formula  space group  system  theory  result
CsCuO2  Cmcm, no. 63  -  r²SCAN+U  formation energy -1.12 eV per atom
La2PtGe3  P-3m1, no. 164  (11-21) facet  r2SCAN  γ_surf 1.05 J m⁻²